Simulation summary

## baddeleyite-type HfO2, N(O)-H(i)
r²SCAN results
binding energy of the complex ((N(O)-H(i))²⁺ from N(O)⁺ + H(i)⁺, positive means attraction): 0.77 eV
binding energy of the complex ((N(O)-H(i))⁰ from N(O)⁻ + H(i)⁺, positive means attraction): 0.94 eV
binding energy of the complex ((N(O)-H(i))²⁻ from N(O)⁻ + H(i)⁻, positive means attraction): -0.11 eV